First-principles data

## Ca2AgAuAs2 (P-6m2)
GGA-PBEsol results
D(E) averaged from about 0.4 eV below to about 0.4 eV above E_F: 0.143 states/eV per atom

## MoFeGa (Imm2), spins up-up-down
WC results
D(E) averaged from about 0.4 eV below to about 0.4 eV above E_F: 0.731 states/eV per atom
maximum site-projected spin moment: 0.000 μ_B
relative energy ΔE (FM start = 0): 0.000 meV per Fe atom

## Cr₃NiN (P-4m2, no. 115)
r²SCAN results
D(E) averaged from about 0.4 eV below to about 0.4 eV above E_F: 1.153 states/eV per atom
Hill-averaged shear modulus G_H: 83.03 GPa
Hill Young's modulus E_H: 226.7 GPa
C11: 505.5 GPa
C12: 183.4 GPa
C13: 166.1 GPa

## Ta₃NbFe₄Co₄Ga₄ (P-43m, no. 215)
MVS results
D(E) averaged from about 0.4 eV below to about 0.4 eV above E_F: 0.887 states/eV per atom
electron spin polarization in an energy window around E_F: -14.75 %
maximum site-projected spin moment: 1.306 μ_B